[transition-state theory on rev-vdW-DF2//r²SCAN+rVV10 (no better than guessing on published processes)] bare W(110) versus amorphous Si3N4 with 4.3 NH2 and 4.3 NH per nm², initial uptake of bis(cyclopentadienyl)dimethylhafnium after the inhibitor (dimethylamino)trimethylsilane (100 Pa; a layer with a one-molecule gap in each cell wherever it stays), precursor at 10 Pa (remark: this method missed its lab check on sticking probabilities; first steps on ideal surfaces, not a film's selectivity; one patch of a glass that a learned potential made; the slab has a lower form; this approach missed its lab check on selectivity; uptake on W(110) may be too high): orders of magnitude by which uptake on W(110) is faster than on Si3N4 at 150 °C = 9.5, orders of magnitude by which uptake on W(110) is faster than on Si3N4 at 250 °C = 8.2